amorphous HfO2 with 6.7 OH groups/nm², N atom (in C8H24N4Ta; bonded to 2 C and Ta, and to Hf of the surface) of the adsorbed product of the step O-H* + Ta(NMe2)5 → O-Ta(NMe2)4* + HNMe2, adsorption density 0.84 nm⁻²
functional: r²SCAN ΔSCF on r²SCAN+rVV10 geometries
remark: not checked against measurements; one small patch, and a learned potential made the glass; the product may have lower forms
ΔBE(N 1s) referenced to N with 2 C neighbors and one Ta neighbor in gaseous Ta(NMe2)5, 5-atom average: -0.03 eV
initial-state N 1s chemical shift relative to N bonded to 2 C and Ta in gaseous PDMAT, averaged over 5 such sites: 0.76 eV
screening part of the nitrogen 1s chemical shift, ref. N bound to 2 C and Ta in gaseous PDMAT, averaged over 5 such atoms: -0.79 eV

amorphous Ga-Zn mixed oxide with a molar Ga-to-Zn ratio of 2:1, O atom (bonded to 3 Ga; 3.34 Å from the defect) at an O vacancy with one H 4.1 Å away (charge -1; as H on metal; the missing O was bonded to 2 Ga and 1 Zn; the metals nearest to the vacant site are Zn at 1.3 Å, Ga at 1.4 Å, Ga at 2.5 Å, Ga at 3.3 Å and Ga at 3.7 Å)
functional: r2SCAN
remark: such values missed their lab check; a learned potential made the glass; metals trap two of the electrons; includes a lasting rearrangement of the glass
oxygen-17 quadrupolar coupling C_Q: 5.86 MHz
EFG asymmetry parameter η: 0.52

a-InGaZnO (In:Ga:Zn = 2:3:1), O atom (bonded to 2 In and 1 Ga at 1.81 to 2.13 Å), no defects, quench #6
functional: HSE06 on r²SCAN geometries
remark: such values missed their lab check; a learned potential made the glass
oxygen-17 quadrupolar coupling C_Q: 5.52 MHz

cubic yttrium(III) oxide, hydrogen in an interstitial position, net magnetization 0 μB (q = +1), 1 μB (q = 0)
functional: HISS
remark: one charge is never the lowest (negative U); from an extrapolated curve; such values missed their lab check
Franck–Condon relaxation energy in charge state 0 after a vertical transition from charge state +1: 1.38 eV
S (q = 0, from the q = +1 geometry): 36